Calculated properties

crystal, space group, case, functional, result
MgCdZnTe₃, P3m1, -, PET-OMAD-S (machine-learned potential), shear modulus (Hill average) 14.97 GPa; Young's modulus (Hill average) 39.92 GPa; elastic constant C11 63.08 GPa; elastic constant C12 29.98 GPa; elastic constant C13 25.76 GPa; elastic constant C33 70.70 GPa
SnSi₂Ge₃, I-4m2, -1.5% biaxial strain in the (001) plane, PBEsol, strain normal to the (001) plane 1.201 %
Ti₄ZnPbC₂, P-6m2, -, MACE-MPA-0 (machine-learned potential), bulk modulus 142 GPa
ordered Ga₀.₇₅Al₀.₂₅P₀.₂₅As₀.₇₅, Pm, -, PBEsol, lowest optical phonon at the zone centre (negative if imaginary) 72.32 cm⁻¹